Formula	Case	Method	Remark	Result
H in place of one Mo atom in the top plane of the Mo(110) surface	H sits at the side of the vacancy, whose formation is included	rev-vdW-DF2	metastable, as the impurity lies lower away from the site	signed vertical distance of H above the clean slab's top atoms 0.87 Å; H off-centering distance 1.70 Å; minimum H–Mo interatomic distance 1.90 Å; Bader net atomic charge Q(H) -0.42 e; max. host atom displacement 0.09 Å
H in place of one N atom in the top plane of the N-terminated ε-TaN(10-11) surface	H sits at the side of the vacancy, whose formation is included	rev-vdW-DF2	-	signed vertical distance of H above the clean slab's top atoms 0.26 Å; H off-centering distance 1.70 Å; minimum H–Ta interatomic distance 1.96 Å; Bader net atomic charge Q(H) -0.56 e; max. host atom displacement 0.16 Å
interstitial H atom beneath the Pd(111) surface	least strongly bound atom of the H adlayer (10.1 nm⁻², 6 per cell), lowest-energy site at a depth of up to 2.15 Å, other adatoms remaining on the surface	rev-vdW-DF2	-	signed vertical distance of H above the clean slab's top atoms -0.84 Å; minimum H–Pd interatomic distance 1.85 Å; distance from H to its nearest H neighbor in the adlayer 3.27 Å; Bader net atomic charge Q(H) -0.01 e
one hydrogen atom incorporated on the zirconium sublattice of ZrSi2 at 4.3 Å below the silicon-terminated (021) face	axes c < a < b, H sits at the side of the vacancy, whose formation is included	rev-vdW-DF2	-	signed vertical distance of H above the clean slab's top atoms -3.00 Å; H off-centering distance 1.90 Å; minimum H–Si interatomic distance 1.79 Å; minimum H–Zr interatomic distance 2.00 Å; Bader net atomic charge Q(H) -0.49 e; max. host atom displacement 0.22 Å